Simulation summary

* ZnHgMg₂Se₄ in #25: LDA average electron effective mass 0.11 m_0
* Al₇P₂As₄Sb in #160: PBEsol (remark: doubtful: the gap is so narrow that the bands may be inverted) average electron effective mass 0.32 m_0
* Al4Te3SeAt4 in P1: HSE06+D3(BJ) (remark: doubtful) average electron effective mass 0.35 m_0
* InScY₂N₄ in #65: mBJ average electron effective mass 0.40 m_0
* Cd₄MgSeS₄ in #82: r2SCAN average electron effective mass 0.18 m_0
* ZrSrF₆ in #225: r2SCAN (remark: doubtful) average electron effective mass 3.52 m_0
* AgZnAsS4 in I-4: r2SCAN (remark: doubtful) average electron effective mass 0.31 m_0
* Sn₂CaSe₃ in #71: SG4 average electron effective mass 0.16 m_0
* MgAl2Se4 in I-42m: r²SCAN+D3(BJ) average electron effective mass 0.22 m_0
* BiCsSeTe in #160: PBEsol average electron effective mass 0.15 m_0
* H5NCl2 in Imm2: r²SCAN+D4 average electron effective mass 0.47 m_0
* LuBr2Cl in P1: optB88-vdW (remark: doubtful) average electron effective mass 1.64 m_0
* Cs2HfCl4Br2 in I4/mmm: PBEsol (remark: doubtful) average electron effective mass 1.61 m_0
* AlSc₂N₃ in #11: HSE06 (remark: doubtful) average electron effective mass 0.33 m_0
* PdO₂ in #186: r²SCAN+rVV10 average electron effective mass 0.77 m_0
* Tl2ZnF4 in I4/mmm: TASK average electron effective mass 0.51 m_0
* La₂CaO₄ in #227: PBEsol average electron effective mass 0.89 m_0
* Hf₂SnSiO₈ in #12: MS-PBEl average electron effective mass 0.40 m_0
* IrKS₂ in #166: optB88-vdW average electron effective mass 0.41 m_0
* TiBaN₂ in #129: HSE06 (remark: doubtful) average electron effective mass 0.32 m_0
* Au₂RbPSe₄ in #23: HISS+SOC average electron effective mass 0.58 m_0
* TiLa₂BaO₆ in #12: r2SCAN average electron effective mass 1.40 m_0
* Mg2BeCd3Te6 in P3m1: r2SCAN average electron effective mass 0.15 m_0
* HgCs₂IBr₃ in #71: r2SCAN average electron effective mass 0.54 m_0